{"compound": "zinc-blende Si₀.₅Ge₀.₅", "space_group": "F4̄3m", "method": "PET-OMat-S (machine-learned potential)", "total-energy difference E − E_P21 [meV per atom]": 8.82}